First-principles data

Calculations on the gas-phase reaction MoOF4 + Si(NH2)4 → MoO(NH2)F3 + SiF(NH2)3 (second reactant: a molecular model of an amino group; surface modeled: silicon nitride) with r2SCAN-D4//ωB97X-D3(BJ) (remark: not checked against measurements) yield a ΔH_r(T = 298 K) of -40.2 kJ/mol.